dielectric-dependent range-separated hybrid r²SCAN run on free-standing GaSe monolayer with an Pt adatom (remark: the same atoms are lower as another defect; such values missed their lab check) finished: (-/2-) level relative to the valence band maximum = 3.36 eV, (-/2-) level's depth below the conduction band minimum = 0.38 eV, ε(-1/-2) − E_vac = -3.44 eV